Computed values

Task: estimate the DFT (r2SCAN) result for Ca₂Al₂O₅ in Pbam, No. 55.
Answer: E_f -3.2 eV per atom
In the lab, Ca2Al2O5 (phase not stated) shows a formation enthalpy of -704 kcal/mol (298 K).

Task: estimate the DFT (PBE) result for Tl₃LaBr₆ in Pmc2₁, No. 26.
Answer: calculated minimum direct band gap 2.48 eV